When SiH2I2 adsorbed on H-capped silicon (100)-(2×1) surface, one H on each atom of the dimers (1.18 nm² cell) is calculated with optB88-vdW//r²SCAN+rVV10 (remark: not checked against measurements), the adsorption energy for molecular (undissociated) adsorption, negative if favourable is -0.51 eV.
When (dimethylamino)trimethylsilane adsorbed on amine-functionalized monoclinic HfO₂(001) bearing 3.8 bridging NH₂ and 3.8 bridging OH groups per square nanometer (1.06 nm² cell) is calculated with HSE06-D3(BJ)//r²SCAN+rVV10 (remark: not checked against measurements; the slab has a lower form), the adsorption energy for molecular (undissociated) adsorption, negative if favourable is -0.86 eV.
We ran HSE06-D3(BJ)//r²SCAN+rVV10 on hexanethiol adsorbed on amorphous Al2O3 with 7.2 OH per nm² (1.11 nm² cell) (remark: not checked against measurements; crowded by its periodic images; one patch of a glass that a learned potential made; the slab has a lower form) and found that its adsorption energy for molecular (undissociated) adsorption, negative if favourable is -1.28 eV.
When MoCl5 adsorbed on a full inhibitor layer of hexanethiol (bound by HexSH → C6H13* + S* + ½ H2; 2.6 per nm²) on clean Mo(110) (1.54 nm² cell) is calculated with rev-vdW-DF2//r²SCAN+rVV10 (remark: not checked against measurements; the adsorbed precursor is ionized, so this holds only at about one per cell), the adsorption energy for molecular (undissociated) adsorption, negative if favourable is -1.59 eV.
When butyltrihydroxysilane adsorbed on clean Ru(0001) (1.01 nm² cell) is calculated with r²SCAN+rVV10, the adsorption energy for molecular (undissociated) adsorption, negative if favourable is -1.70 eV.
We ran rev-vdW-DF2//r²SCAN+rVV10 on MoF6 adsorbed on a full inhibitor layer of aniline (bound by aniline → C6H6N* + ½ H2; 2.0 per nm²) on bare W(110) (1.48 nm² cell) (remark: not checked against measurements) and found that its adsorption energy for molecular (undissociated) adsorption, negative if favourable is -3.64 eV.
We ran optB88-vdW//r²SCAN+rVV10 on RuO4 adsorbed on a full inhibitor layer of butylphosphonic acid (bound by BuPO3H2 + OH* → PC4H10O3* + H2O; 3.4 per nm²) on amorphous SiO₂ surface bearing 4.1 OH groups per nm² (1.45 nm² cell) (remark: not checked against measurements; one patch of a glass that a learned potential made; the slab has a lower form) and found that its adsorption energy for molecular (undissociated) adsorption, negative if favourable is -0.74 eV.
When tricarbonyl(trimethylenemethane)ruthenium adsorbed on a full inhibitor layer of CF3COOH (bound by CF3COOH → C2O2F3* + ½ H2; 5.6 per nm²) on bare (100) face of TiN (1.78 nm² cell) is calculated with r²SCAN+rVV10 (remark: not checked against measurements; its electronic state is in doubt), the adsorption energy for molecular (undissociated) adsorption, negative if favourable is -0.30 eV.
When Mo(CO)6 adsorbed on a full inhibitor layer of hexafluoroacetylacetone (enol) (bound by Hhfac + NH2* → C5HO2F6* + NH3; 1.7 per nm²) on non-crystalline Si₃N₄ with 4.3 surface NH₂ and 4.3 surface NH per square nanometer (1.16 nm² cell) is calculated with HSE06-D3(BJ)//r²SCAN+rVV10 (remark: not checked against measurements; one patch of a glass that a learned potential made; the slab has a lower form), the adsorption energy for molecular (undissociated) adsorption, negative if favourable is -0.41 eV.
We ran rev-vdW-DF2//r²SCAN+rVV10 on bis(ethylcyclopentadienyl)ruthenium adsorbed on amorphous TiO₂ surface bearing 4.1 OH groups per nm² (1.46 nm² cell) (remark: not checked against measurements; one patch of a glass that a learned potential made) and found that its adsorption energy for molecular (undissociated) adsorption, negative if favourable is -1.10 eV.
When tricarbonyl(trimethylenemethane)ruthenium adsorbed on a full inhibitor layer of acetic acid (bound by AcOH + OH* → C2H3O2* + H2O; 5.6 per nm²), less one molecule per cell, on Cu₂O(100) with 5.6 bridging OH per 100 Å² (model for the native oxide on copper) (1.43 nm² cell) is calculated with optB88-vdW//r²SCAN+rVV10 (remark: not checked against measurements), the adsorption energy for molecular (undissociated) adsorption, negative if favourable is -0.86 eV.
We ran RPBE//r²SCAN+rVV10 on diethyl disulfide adsorbed on bare Cu(111) (0.88 nm² cell) (remark: not checked against measurements; crowded by its periodic images) and found that its adsorption energy for molecular (undissociated) adsorption, negative if favourable is 0.29 eV.
When MoO2Cl2 adsorbed on a full inhibitor layer of acetic acid (bound by AcOH + OH* → C2H3O2* + H2O; 3.4 per nm²) on a-WO₃ with 4.1 OH/nm² (W native oxide model) (1.46 nm² cell) is calculated with ωB97M-V//r²SCAN+rVV10 (remark: not checked against measurements; one patch of a glass that a learned potential made), the adsorption energy for molecular (undissociated) adsorption, negative if favourable is -0.94 eV.
When pyridine adsorbed on clean (001) surface of C54-type TiSi₂ (1.57 nm² cell) is calculated with rev-vdW-DF2//r²SCAN+rVV10 (remark: not checked against measurements; the slab has a lower form), the adsorption energy for molecular (undissociated) adsorption, negative if favourable is -1.46 eV.
When SiCl4 adsorbed on amorphous Si2N2O with 1.7 NH2, 3.4 OH and 3.4 NH per nm² (1.18 nm² cell) is calculated with rev-vdW-DF2//r²SCAN+rVV10 (remark: not checked against measurements; one patch of a glass that a learned potential made; the slab has a lower form), the adsorption energy for molecular (undissociated) adsorption, negative if favourable is -0.38 eV.
When SiH2Cl2 adsorbed on Si0.5Ge0.5(100)-(2×1), with one Cl on each dimer atom (1.22 nm² cell) is calculated with optB88-vdW//r²SCAN+rVV10 (remark: not checked against measurements; one random arrangement of the alloy), the adsorption energy for molecular (undissociated) adsorption, negative if favourable is -0.33 eV.
We ran r²SCAN+rVV10 on tricarbonyl(trimethylenemethane)ruthenium adsorbed on a full inhibitor layer of butanethiol (bound by BuSH + OH* → C4H9S* + H2O; 3.8 per nm²) on disordered RuO₂ adlayer on Ru(0001) with surface OH coverage of 3.8 per nm² (model of native RuOx on Ru) (1.57 nm² cell) (remark: not checked against measurements; one patch of a glass that a learned potential made) and found that its adsorption energy for molecular (undissociated) adsorption, negative if favourable is -0.64 eV.
When bis(ethylcyclopentadienyl)ruthenium adsorbed on 4H-SiC(0001), with one H on each top Si atom (0.98 nm² cell) is calculated with HSE06-D3(BJ)//r²SCAN+rVV10 (remark: not checked against measurements; crowded by its periodic images; on the hexagonally stacked one of this polytype's two terraces), the adsorption energy for molecular (undissociated) adsorption, negative if favourable is -0.83 eV.